Formula & Space group & Case & Theory & Result \\
\hline
PdAg₃ & I4/mmm, #139 & (213) slab & DFT-r2SCAN & surface energy 1.2 J/m2 \\
Tl3(CO3)F & P21 & - & derived from HSE06, and from the study of self-trapping (r²SCAN+rVV10, with the carrier's self-interaction removed), with any spin-orbit correction & calculated band gap, with any spin-orbit shift, less the depth of the self-trapped hole's level 2.12 eV \\